{"compound": "trigonal Ge1 Na1 O6 Os1", "space_group": "P312", "method": "r²SCAN", "crystal density [g cm⁻³]": 5.62, "E_compound − E_competing phases [meV atom⁻¹]": 106, "cohesion energy [eV/atom]": 4.75}
{"compound": "La2CdBi4", "space_group": "P-4m2", "system": "no spin", "method": "r²SCAN", "crystal density [g cm⁻³]": 8.87, "cohesion energy [eV/atom]": 3.34, "total density of states (TDOS) at EF [per eV per atom]": 0.38}
{"compound": "monoclinic F5 Fe2 Li1 O1", "space_group": "C2", "method": "PBE+U", "crystal density [g cm⁻³]": 3.53}
{"compound": "monoclinic B4 Gd2 Ir11", "space_group": "C2/m", "method": "r²SCAN", "crystal density [g cm⁻³]": 17.32, "E_compound − E_competing phases [meV atom⁻¹]": 167, "cohesion energy [eV/atom]": 6.89, "total density of states (TDOS) at EF [per eV per atom]": 0.56}
{"compound": "La2Cr2As2O3", "space_group": "I4/mmm", "method": "r²SCAN", "crystal density [g cm⁻³]": 6.33, "cohesion energy [eV/atom]": 5.50}
{"compound": "cubic Hf3 In1 N4", "space_group": "Pm-3m", "method": "r²SCAN", "crystal density [g cm⁻³]": 12.21, "E_compound − E_competing phases [meV atom⁻¹]": 368, "cohesion energy [eV/atom]": 6.39, "total density of states (TDOS) at EF [per eV per atom]": 0.27}
{"compound": "tetragonal F6 Mn2 Zn1", "space_group": "P42/mnm", "method": "r²SCAN", "crystal density [g cm⁻³]": 4.26, "E_compound − E_competing phases [meV atom⁻¹]": 4, "cohesion energy [eV/atom]": 4.26}
{"compound": "AgO", "space_group": "P4/mmm", "experiment": "AgO (P21/c): density 7.4 g/cm³ (pycnometer)", "method": "GGA-PBE", "crystal density [g cm⁻³]": 7.65, "E_compound − E_competing phases [meV atom⁻¹]": 279, "cohesion energy [eV/atom]": 2.64, "total density of states (TDOS) at EF [per eV per atom]": 0.76}
{"compound": "monoclinic C3 Cu2 N3 Tl1", "space_group": "Cm", "method": "r²SCAN", "crystal density [g cm⁻³]": 4.32, "cohesion energy [eV/atom]": 4.91}
{"compound": "hexagonal Pt1 Rb2", "space_group": "P63/mmc", "method": "r²SCAN+rVV10", "crystal density [g cm⁻³]": 6.28, "cohesion energy [eV/atom]": 2.56}
{"compound": "cubic Cl6 Cs2 In1 Rb1", "space_group": "Fm-3m", "method": "r²SCAN+rVV10", "crystal density [g cm⁻³]": 3.32, "E_compound − E_competing phases [meV atom⁻¹]": 29, "cohesion energy [eV/atom]": 3.32}
{"compound": "orthorhombic bismuth selenide chloride", "space_group": "Pnma", "method": "GGA-PBE", "crystal density [g cm⁻³]": 5.59, "E_compound − E_competing phases [meV atom⁻¹]": 19, "cohesion energy [eV/atom]": 2.87}
{"compound": "tetragonal Mg3 Rh1", "space_group": "P4/mmm", "method": "r²SCAN", "crystal density [g cm⁻³]": 3.99, "E_compound − E_competing phases [meV atom⁻¹]": 32, "cohesion energy [eV/atom]": 2.95, "total density of states (TDOS) at EF [per eV per atom]": 0.33}
{"compound": "Ca2CoOsSi2", "space_group": "P-4m2", "method": "r²SCAN", "crystal density [g cm⁻³]": 5.57, "E_compound − E_competing phases [meV atom⁻¹]": -16, "cohesion energy [eV/atom]": 4.91, "total density of states (TDOS) at EF [per eV per atom]": 0.51}
{"compound": "rhombohedral B3 Li1 Nb1", "space_group": "R-3m", "method": "r²SCAN", "crystal density [g cm⁻³]": 4.20, "cohesion energy [eV/atom]": 5.90, "total density of states (TDOS) at EF [per eV per atom]": 0.24}
{"compound": "hexagonal As2 Os1 Zr6", "space_group": "P-62m", "method": "r²SCAN", "crystal density [g cm⁻³]": 8.18, "E_compound − E_competing phases [meV atom⁻¹]": 56, "cohesion energy [eV/atom]": 6.14, "total density of states (TDOS) at EF [per eV per atom]": 1.15}